Calculated properties

chalcopyrite MgGeAs2; r2SCAN0; calculated minimum direct energy gap: 2.528 eV
Ge2BiSbSe5 [Cm]; DFT-LDA; calculated minimum direct energy gap: 0.304 eV
CaGaAlSe2S2 [P21], -1.6% biaxial strain in the (010) plane; HSE; calculated minimum direct energy gap: 2.272 eV
Ca3SeC3 [P-6m2, hexagonal], -2.25% axial strain in the [0001] direction; B3LYP; calculated minimum direct energy gap: 3.238 eV; strain energy: 4.058 meV atom⁻¹; longitudinal stress in uniaxial tension (+) or compression (−): -2.965 GPa
rock-salt SrS, +1.6% axial strain in the [111] direction; mBEEF; calculated minimum direct energy gap: 3.786 eV; vs measured: unstrained SrS (NaCl type, Fm-3m): smallest direct gap 4.83 eV (single crystal, 2 K, direct gap at X point)
Sn2O3 [C2/m], -2% biaxial strain in the (001) plane; r2SCAN+D3(BJ); calculated minimum direct energy gap: 2.099 eV
BiSnO2Cl [I4mm, tetragonal], using the SnBiO2Br cell parameters; r2SCAN+rVV10; calculated minimum direct energy gap: 2.136 eV
Sn2SeS3 [R-3m, rhombohedral], -2.4% biaxial strain parallel to (0001); HSE; calculated minimum direct energy gap: 1.587 eV
SrLaAuSTe2 [Cmcm], -1.6% biaxial strain in the (001) plane; HISS; calculated minimum direct energy gap: 1.726 eV
Sr3PBr3 [Pm-3m, cubic]; r²SCAN; calculated minimum direct energy gap: 1.844 eV
InGaScP3 [P63mc]; HSE; calculated minimum direct energy gap: 1.687 eV; directionally averaged hole effective mass (harmonic mean): 0.369 m_0
Mg2HgZn2S5 [I-4m2], at 1.5 GPa; HISS+SOC; calculated minimum direct energy gap: 3.088 eV
Sr3Ag2Mg2P4 [P-3m1]; optB88-vdW; calculated minimum direct energy gap: 0.665 eV
Sn2HfSiO8 [Cmm2]; MS2; calculated minimum direct energy gap: 2.465 eV
half-Heusler IrTaGe, -1% biaxial strain parallel to (110); HISS; calculated minimum direct energy gap: 2.858 eV
TiSnO3 [P21/m, monoclinic]; HSE; calculated minimum direct energy gap: 3.240 eV
In2CaO4 [Fd-3m, cubic], under biaxial strain of -3.6% in the (001) plane, other dimensions fixed; TASK; calculated minimum direct energy gap: 4.236 eV; vs measured: unstrained In2CaO4 (Pnma): band gap 3.2 eV (powder, approximate, RuO2-loaded photocatalyst)
Mg2HgZn5Se8 [P3m1]; GLLB-SC; calculated minimum direct energy gap: 1.426 eV
AuBa2O2Br [R-3m, rhombohedral]; DFT-LDA; calculated minimum direct energy gap: 2.223 eV
GeSiO4 [Cmmm, orthorhombic], +3% shear deformation between [001] and [100]; PBEsol0; calculated minimum direct energy gap: 5.943 eV
Au2InAsS4 [P1, triclinic]; GGA-PBEsol (remark: doubtful); calculated minimum direct energy gap: 1.377 eV
GaAsO3 [R3m]; HSE; calculated minimum direct energy gap: 5.241 eV; directionally averaged hole effective mass (harmonic mean): 1.984 m_0
AgKSO4 [I-4, tetragonal]; r²SCAN; calculated minimum direct energy gap: 3.543 eV
BiRhZr [F-43m, cubic], +1% biaxial strain parallel to (001); HSE; calculated minimum direct energy gap: 1.570 eV
Al2In2P3Sb [R3m, rhombohedral]; GW (G0W0 from r2SCAN); calculated minimum direct energy gap: 1.340 eV
zinc-blende CdTe [F-43m], +4.5% uniaxial strain along [110]; HSE; calculated minimum direct energy gap: 1.363 eV; vs measured: unstrained CdTe (F-43m): band gap 1.5 eV (bulk)
Al5P3As2 [R3m, rhombohedral], -1.2% biaxial strain parallel to (0001); HSE; calculated minimum direct energy gap: 3.085 eV
AlScPAs [Cc, monoclinic]; HSE; calculated minimum direct energy gap: 2.194 eV; directionally averaged hole effective mass (harmonic mean): 1.448 m_0
Ag2MgHgF6 [R3], on the lattice of Na2MgHgF6; HSE; calculated minimum direct energy gap: 3.161 eV
NaGeSb [P63mc, hexagonal], +1% biaxial strain parallel to (0001); evGW0@r2SCAN; calculated minimum direct energy gap: 0.841 eV
TiSi3C4 [P3m1, trigonal], +1.6% axial strain in the [0001] direction; DD-RSH-CAM; calculated minimum direct energy gap: 2.169 eV
SrHOI [P63mc, hexagonal], -3% biaxial strain parallel to (0001); HSE; calculated minimum direct energy gap: 4.453 eV